InAl3BAs5 in R3m by DFT (PBEsol) → Voigt–Reuss–Hill shear modulus 36.36 GPa, VRH-averaged elastic modulus E 93.53 GPa, C11 118.6 GPa, C12 49.08 GPa, C13 41.16 GPa, C33 159.4 GPa
Cs2KRbTe2Se4 in Cm by PET-OMAD-S (machine-learned potential) → Voigt–Reuss–Hill shear modulus 10.60 GPa, VRH-averaged elastic modulus E 26.52 GPa, max. Γ phonon freq. (computed cell) 202.8 cm-1, mixing enthalpy with respect to Cm Cs2KRbTe6 and Cm Cs2KRbSe6 -50.52 meV per atom, polycrystalline Poisson's ratio ν (Hill average) 0.251, aggregate compressional wave velocity VP 2.622 km/s
Co4CuPt3Ni6 in P1, no. 1 by EAM (force field) → Voigt–Reuss–Hill shear modulus 63.77 GPa, VRH-averaged elastic modulus E 172.3 GPa, max. Γ phonon freq. (computed cell) 291.4 cm-1, mixing enthalpy with respect to C2/m Co2Pt2Ni3 and C2/m Co2Cu2Ni3 -9.565 meV per atom, polycrystalline Poisson's ratio ν (Hill average) 0.351, aggregate compressional wave velocity VP 4.679 km/s
K2TlCl3 in Immm, no. 71 by DFT (PBEsol) → Voigt–Reuss–Hill shear modulus 9.17 GPa, VRH-averaged elastic modulus E 23.87 GPa, polycrystalline Poisson's ratio ν (Hill average) 0.301, aggregate compressional wave velocity VP 3.040 km/s, vt (polycrystal) 1.622 km/s, θD from elastic constants 172.0 K
MoFe4 in P-1, no. 2 by EAM (force field) → Voigt–Reuss–Hill shear modulus 83.23 GPa, VRH-averaged elastic modulus E 217.0 GPa, C11 290.0 GPa, C12 108.9 GPa, C13 150.3 GPa, C33 259.9 GPa
CaMg3La2Pt4 in C222, no. 21 by SevenNet-l3i5 (machine-learned potential) → Voigt–Reuss–Hill shear modulus 6.78 GPa, VRH-averaged elastic modulus E 19.72 GPa, max. Γ phonon freq. (computed cell) 300.2 cm-1, mixing enthalpy with respect to I4/mmm Mg2LaPt2 and I4/mmm Ca2LaPt2 20.43 meV per atom, polycrystalline Poisson's ratio ν (Hill average) 0.455, aggregate compressional wave velocity VP 3.073 km/s
HgZn4S3Se2 in Imm2, no. 44 by Stillinger-Weber (force field) → Voigt–Reuss–Hill shear modulus 27.49 GPa, VRH-averaged elastic modulus E 73.56 GPa, polycrystalline Poisson's ratio ν (Hill average) 0.338, aggregate compressional wave velocity VP 4.567 km/s, vt (polycrystal) 2.259 km/s, θD from elastic constants 269.1 K
RhAsP in P21/c, no. 14 by MACE-MPA-0 (machine-learned potential) → Voigt–Reuss–Hill shear modulus 83.15 GPa, VRH-averaged elastic modulus E 214.8 GPa, polycrystalline Poisson's ratio ν (Hill average) 0.292, aggregate compressional wave velocity VP 6.359 km/s, vt (polycrystal) 3.449 km/s, θD from elastic constants 449.7 K
HfZr4C4 in I4/m by PET-MAD-S 1.6 (machine-learned potential) → Voigt–Reuss–Hill shear modulus 130.1 GPa, VRH-averaged elastic modulus E 310.0 GPa, C11 352.9 GPa, C12 69.08 GPa, C13 71.00 GPa, C33 380.4 GPa
MgCd2HgSeTe3 in P1, no. 1 by PET-MAD-S 1.6+D3(BJ) (machine-learned potential) → Voigt–Reuss–Hill shear modulus 12.25 GPa, VRH-averaged elastic modulus E 33.42 GPa, max. Γ phonon freq. (computed cell) 281.4 cm-1, mixing enthalpy with respect to Cm MgCd3SeTe3 and Cm MgHg3SeTe3 -1.891 meV per atom, polycrystalline Poisson's ratio ν (Hill average) 0.364, aggregate compressional wave velocity VP 3.147 km/s
MnGa2O4 in C2/m, no. 12 by DFT (PBEsol) (remark: not the ground state) → Voigt–Reuss–Hill shear modulus 48.42 GPa, VRH-averaged elastic modulus E 131.8 GPa, maximum site-projected spin moment 4.253 μ_B, polycrystalline Poisson's ratio ν (Hill average) 0.361, aggregate compressional wave velocity VP 6.242 km/s, vt (polycrystal) 2.910 km/s; vs experimental value: MnGa2O4 (cubic, Fd-3m): ordered moment 3.6 μB (for Mn, 4.2 K)
Al4P3N in Pm-3m, no. 221 by PET-OMAD-S (machine-learned potential) → Voigt–Reuss–Hill shear modulus 63.09 GPa, VRH-averaged elastic modulus E 164.0 GPa, max. Γ phonon freq. (computed cell) 415.9 cm-1, polycrystalline Poisson's ratio ν (Hill average) 0.300, aggregate compressional wave velocity VP 8.398 km/s, vt (polycrystal) 4.490 km/s
CsRbMgFeH6 in P3m1, no. 156 by AM05 → Voigt–Reuss–Hill shear modulus 13.30 GPa, VRH-averaged elastic modulus E 33.22 GPa, max. Γ phonon freq. (computed cell) 1627 cm-1, polycrystalline Poisson's ratio ν (Hill average) 0.249, aggregate compressional wave velocity VP 3.530 km/s, vt (polycrystal) 2.041 km/s
MnRhCoZn in F-43m by PET-OMat-S (machine-learned potential) → Voigt–Reuss–Hill shear modulus 49.45 GPa, VRH-averaged elastic modulus E 131.8 GPa, C11 150.6 GPa, C12 121.5 GPa, C44 104.9 GPa, polycrystalline Poisson's ratio ν (Hill average) 0.333
Ir5Cu2 in Immm, no. 71 by PET-OMAD-S (machine-learned potential) → Voigt–Reuss–Hill shear modulus 144.2 GPa, VRH-averaged elastic modulus E 371.8 GPa, max. Γ phonon freq. (computed cell) 221.9 cm-1, polycrystalline Poisson's ratio ν (Hill average) 0.289, aggregate compressional wave velocity VP 5.019 km/s, vt (polycrystal) 2.733 km/s
Pd3Cu2 in I4/mmm, no. 139 by EAM (force field) → Voigt–Reuss–Hill shear modulus 44.68 GPa, VRH-averaged elastic modulus E 122.5 GPa, C11 231.9 GPa, C12 103.2 GPa, C13 144.2 GPa, C33 178.6 GPa
CaSc4Pd5 in P4/mmm by PET-MAD-S 1.6 (machine-learned potential) → Voigt–Reuss–Hill shear modulus 34.79 GPa, VRH-averaged elastic modulus E 91.97 GPa, C11 130.9 GPa, C12 65.76 GPa, C13 60.01 GPa, C33 141.1 GPa
WPt4 in I4/m by PET-MAD-S 1.6 (machine-learned potential) → Voigt–Reuss–Hill shear modulus 110.4 GPa, VRH-averaged elastic modulus E 289.9 GPa, C11 386.9 GPa, C12 178.5 GPa, C13 204.9 GPa, C33 370.0 GPa
CaGa2SnO6 in R-3, no. 148 by HISS → Voigt–Reuss–Hill shear modulus 66.38 GPa, VRH-averaged elastic modulus E 169.8 GPa, C11 323.8 GPa, C12 120.8 GPa, C13 50.95 GPa, C33 159.7 GPa
Cd3ZnTeSe3 in Cm, no. 8 by PET-OMat-S (machine-learned potential) → Voigt–Reuss–Hill shear modulus 17.30 GPa, VRH-averaged elastic modulus E 45.83 GPa, max. Γ phonon freq. (computed cell) 186.9 cm-1, mixing enthalpy with respect to I-42m Cd3ZnTe4 and I-42m Cd3ZnSe4 7.871 meV per atom, polycrystalline Poisson's ratio ν (Hill average) 0.325, aggregate compressional wave velocity VP 3.526 km/s
TiTaSn in I4/mmm, no. 139 by PET-OMAD-S (machine-learned potential) → Voigt–Reuss–Hill shear modulus 32.26 GPa, VRH-averaged elastic modulus E 88.79 GPa, C11 139.1 GPa, C12 131.1 GPa, C13 71.34 GPa, C33 258.1 GPa
GaAlSe3 in Cmc21 by PET-OMAD-S+D3(BJ) (machine-learned potential) → Voigt–Reuss–Hill shear modulus 20.45 GPa, VRH-averaged elastic modulus E 53.45 GPa, max. Γ phonon freq. (computed cell) 407.6 cm-1, polycrystalline Poisson's ratio ν (Hill average) 0.307
Mg3IrCu2 in P-3m1, no. 164 by SevenNet-l3i5 (machine-learned potential) → Voigt–Reuss–Hill shear modulus 26.75 GPa, VRH-averaged elastic modulus E 73.56 GPa, C11 157.0 GPa, C12 78.91 GPa, C13 62.14 GPa, C33 161.0 GPa
Ta2V2Si4AsP3 in I4mm, no. 107 by SevenNet-0 (machine-learned potential) → Voigt–Reuss–Hill shear modulus 38.62 GPa, VRH-averaged elastic modulus E 107.5 GPa, max. Γ phonon freq. (computed cell) 440.6 cm-1, mixing enthalpy with respect to P4mm TaVSi2As2 and P4mm TaVSi2P2 30.94 meV per atom, polycrystalline Poisson's ratio ν (Hill average) 0.392, aggregate compressional wave velocity VP 5.553 km/s